First-principles data

At the hybrid DFT (HSE06) level, Cd3Hg2SeS4 (#44) shows a Cd3Hg2Se5–Cd3Hg2S5 mixing energy (Imm2 endmembers as reference) of 8.646 meV per atom.